Calculated properties

| Compound | Case | Functional | Remark | Activation energy of the vacancy hop relative to Zr's own (barrier difference less binding) [eV] |
|---|---|---|---|---|
| Zr-site Re in amorphous Ni50Zr50 | mean over sites | PBEsol on r2SCAN geometries | the same calculation in r2SCAN missed its lab check; a learned potential made the glass; some hops differ from the host atom's; only 1 site gave a value; sites were chosen for an easy hop of the host's atom | 0.99 |